TiCoAgAl (P4mm), (110) surface, 4.0 Å film by r2SCAN → work function φ 4.33 eV
Al2BaGe2(100) (I4/mmm, No. 139), 8.5 Å film by r2SCAN → work function φ 3.77 eV